Simulation summary

Pb2Cu(OH)4Cl2 (space group P4mm) by r2SCAN+rVV10 => theoretical density 5.51 g/cm3, E$_{hull}$ (compound itself excluded from the hull) 5 meV atom⁻¹, cohesive energy 3.78 eV/atom [measured: density = 5.48 g/cm³ (diaboleite, single crystal, calculated from measured cell, X-ray cell)]
MgBeC (space group P4/nmm) by r2SCAN+rVV10 => theoretical density 2.55 g/cm3, cohesive energy 4.24 eV/atom
PbFCl-type YOCl by r2SCAN+rVV10 => theoretical density 4.66 g/cm3, E$_{hull}$ (compound itself excluded from the hull) -109 meV atom⁻¹, cohesive energy 6.32 eV/atom
hexagonal Mn-Ni-Cu-Be compound Mn$_{4}$Ni$_{3}$Cu$_{3}$Be$_{2}$ (space group P$\bar{6}$m2) by r2SCAN => theoretical density 7.16 g/cm3, cohesive energy 4.03 eV/atom, density of states at the Fermi level 0.54 per eV per atom
triclinic MgNi$_{2}$O$_{5}$ (magnesium nickel oxide) (space group P$\bar{1}$) by r2SCAN+U => theoretical density 4.71 g/cm3
orthorhombic ClF$_{5}$ (space group Pnma) by r2SCAN => theoretical density 2.51 g/cm3, E$_{hull}$ (compound itself excluded from the hull) -203 meV atom⁻¹, cohesive energy 1.61 eV/atom
tetragonal Eu-Lu-Al compound Eu$_{2}$Lu$_{4}$Al$_{5}$ (space group I4/mmm) by r2SCAN => theoretical density 7.20 g/cm3, E$_{hull}$ (compound itself excluded from the hull) 36 meV atom⁻¹, cohesive energy 3.96 eV/atom, density of states at the Fermi level 0.46 per eV per atom
tetragonal LiCaFe$_{4}$As$_{4}$ (lithium calcium iron arsenide) (space group P4/mmm) by r2SCAN => theoretical density 5.19 g/cm3, cohesive energy 3.77 eV/atom, density of states at the Fermi level 0.629 per eV per atom
rhombohedral TlMn$_{3}$AlO$_{8}$ (thallium manganese aluminum oxide) (space group R$\bar{3}$m) by r2SCAN+rVV10 => theoretical density 4.70 g/cm3, E$_{hull}$ (compound itself excluded from the hull) 42 meV atom⁻¹, cohesive energy 5.17 eV/atom
monoclinic LuWN$_{3}$ (lutetium tungsten nitride) (space group C2/c) by r2SCAN+rVV10 => theoretical density 9.60 g/cm3, E$_{hull}$ (compound itself excluded from the hull) 25 meV atom⁻¹, cohesive energy 6.68 eV/atom
orthorhombic MnSnCl$_{4}$ (manganese tin chloride) (space group Fdd2) by r2SCAN+U+rVV10 => theoretical density 3.37 g/cm3, E$_{hull}$ (compound itself excluded from the hull) 61 meV atom⁻¹
BiSb (space group Imm2) by r2SCAN+D4 => theoretical density 8.27 g/cm3, E$_{hull}$ (compound itself excluded from the hull) 8 meV atom⁻¹, density of states at the Fermi level 0.03 per eV per atom [measured: BiSb (R-3m): density = 8.392 g/cm³ (284.15 K, specific gravity of Bi-Sb alloy)]